{"compound": "LiGeSbSe3", "space_group": "P3m1", "method": "r2SCAN+rVV10", "minimum CB to CB+1 separation ΔE_min around the CBM [eV]": 0.56, "lightest principal electron mass [m_e]": 0.20, "heaviest principal electron mass [m_e]": 2.77, "absolute CBM offset between spin channels [eV]": 0.00, "CB to CB+1 separation ΔE at the CBM k-point [eV]": 0.72, "minimum splitting between the top two valence bands near the VBM [eV]": 0.97}
{"compound": "BiCrO3", "space_group": "Pnma", "method": "r2SCAN+U+rVV10", "minimum CB to CB+1 separation ΔE_min around the CBM [eV]": 0.00, "lightest principal electron mass [m_e]": 0.54, "heaviest principal electron mass [m_e]": 0.96, "absolute CBM offset between spin channels [eV]": 0.00, "CB to CB+1 separation ΔE at the CBM k-point [eV]": 0.18, "minimum splitting between the top two valence bands near the VBM [eV]": 0.00}
{"compound": "NiUO4", "space_group": "Imma", "method": "r2SCAN+U+rVV10", "minimum CB to CB+1 separation ΔE_min around the CBM [eV]": 0.00, "lightest principal electron mass [m_e]": 5.89, "heaviest principal electron mass [m_e]": 23.86, "absolute CBM offset between spin channels [eV]": 0.00, "CB to CB+1 separation ΔE at the CBM k-point [eV]": 0.10, "minimum splitting between the top two valence bands near the VBM [eV]": 0.02}
{"compound": "In2TeS5", "space_group": "P1", "method": "r2SCAN+rVV10", "minimum CB to CB+1 separation ΔE_min around the CBM [eV]": 0.33, "lightest principal electron mass [m_e]": 0.54, "heaviest principal electron mass [m_e]": 7.18, "absolute CBM offset between spin channels [eV]": 0.00, "CB to CB+1 separation ΔE at the CBM k-point [eV]": 0.64, "minimum splitting between the top two valence bands near the VBM [eV]": 0.12}
{"compound": "In2TeS4", "space_group": "I4/m", "method": "r2SCAN+rVV10", "minimum CB to CB+1 separation ΔE_min around the CBM [eV]": 0.93, "lightest principal electron mass [m_e]": 0.31, "heaviest principal electron mass [m_e]": 0.33, "absolute CBM offset between spin channels [eV]": 0.00, "CB to CB+1 separation ΔE at the CBM k-point [eV]": 1.13, "minimum splitting between the top two valence bands near the VBM [eV]": 0.36}
{"compound": "spinel Lu2CdSe4", "method": "r2SCAN+rVV10", "minimum CB to CB+1 separation ΔE_min around the CBM [eV]": 1.26, "lightest principal electron mass [m_e]": 0.21, "heaviest principal electron mass [m_e]": 0.21, "absolute CBM offset between spin channels [eV]": 0.00, "CB to CB+1 separation ΔE at the CBM k-point [eV]": 1.33, "minimum splitting between the top two valence bands near the VBM [eV]": 0.00}
{"compound": "LiSr2ReN4", "space_group": "P21/m", "method": "r2SCAN+rVV10", "minimum CB to CB+1 separation ΔE_min around the CBM [eV]": 1.00, "lightest principal electron mass [m_e]": 0.55, "heaviest principal electron mass [m_e]": 2.25, "absolute CBM offset between spin channels [eV]": 0.00, "CB to CB+1 separation ΔE at the CBM k-point [eV]": 1.11, "minimum splitting between the top two valence bands near the VBM [eV]": 0.21}
{"compound": "2H-BaNiO3", "space_group": "P63/mmc", "method": "r2SCAN+U+rVV10", "minimum CB to CB+1 separation ΔE_min around the CBM [eV]": 0.00, "lightest principal electron mass [m_e]": 1.19, "heaviest principal electron mass [m_e]": 3.09, "absolute CBM offset between spin channels [eV]": 0.00, "CB to CB+1 separation ΔE at the CBM k-point [eV]": 0.28, "minimum splitting between the top two valence bands near the VBM [eV]": 0.00}
{"compound": "tetragonal KN3", "space_group": "I4/mcm", "method": "r2SCAN+rVV10", "minimum CB to CB+1 separation ΔE_min around the CBM [eV]": 0.05, "lightest principal electron mass [m_e]": 1.04, "heaviest principal electron mass [m_e]": 2.07, "absolute CBM offset between spin channels [eV]": 0.00, "CB to CB+1 separation ΔE at the CBM k-point [eV]": 0.06, "minimum splitting between the top two valence bands near the VBM [eV]": 0.26}
{"compound": "YMoO3", "space_group": "Pnma", "method": "r2SCAN+U+rVV10", "minimum CB to CB+1 separation ΔE_min around the CBM [eV]": 0.36, "lightest principal electron mass [m_e]": 0.95, "heaviest principal electron mass [m_e]": 1.51, "absolute CBM offset between spin channels [eV]": 0.00, "CB to CB+1 separation ΔE at the CBM k-point [eV]": 0.47, "minimum splitting between the top two valence bands near the VBM [eV]": 0.00}
{"compound": "In2SeS5", "space_group": "P1", "method": "r2SCAN+rVV10", "minimum CB to CB+1 separation ΔE_min around the CBM [eV]": 0.18, "lightest principal electron mass [m_e]": 0.97, "heaviest principal electron mass [m_e]": 9.38, "absolute CBM offset between spin channels [eV]": 0.00, "CB to CB+1 separation ΔE at the CBM k-point [eV]": 0.52, "minimum splitting between the top two valence bands near the VBM [eV]": 0.11}
{"compound": "MgCdZn2Se4", "space_group": "I-4", "method": "r2SCAN+rVV10", "minimum CB to CB+1 separation ΔE_min around the CBM [eV]": 1.39, "lightest principal electron mass [m_e]": 0.15, "heaviest principal electron mass [m_e]": 0.16, "absolute CBM offset between spin channels [eV]": 0.00, "CB to CB+1 separation ΔE at the CBM k-point [eV]": 1.46, "minimum splitting between the top two valence bands near the VBM [eV]": 0.00}